Simulation summary

rhombohedral Ga2 P2 Sr1 (R-3m) | PBEsol+D3(BJ) | B0: 70 GPa
monoclinic Cd3 S3 Se1 Te1 Zn2 (Cm) | SevenNet-l3i5 (machine-learned potential) | B0: 52 GPa
YGaN2 (P-4m2) | PBEsol | B0: 138 GPa
cubic Mn1 Pb4 (Im-3m) | HSE06 | B0: 40 GPa
orthorhombic Ga3 Hf2 Rh6 Zr1 (Immm) | PBEsol | B0: 207 GPa
cubic Al1 Ir1 Li1 Zr1 (F-43m) | HSE06 | B0: 149 GPa
monoclinic Be3 Mg1 O4 (Cm) | r²SCAN | B0: 185 GPa
tetragonal Au3 Nb1 V2 (P4/mmm) | MACE-MPA-0 (machine-learned potential) | B0: 163 GPa